SrCoO6I (P312) / DFT-HSE06 / lowest optical-branch frequency at the BZ center (negative for an imaginary mode) 124.4 cm-1